Calculated properties

Mn3TeS8 [R-3m] | HSE06 | computed single-spin-channel band gap: 1.57 eV
Gd2Ba3O7 [I4/mmm] | HSE06 | computed single-spin-channel band gap: 5.78 eV
RuTl6O6 [R-3] | HSE06 | computed single-spin-channel band gap: 1.48 eV
AlMn3O6 [C2/m] | HSE06 | computed single-spin-channel band gap: 2.79 eV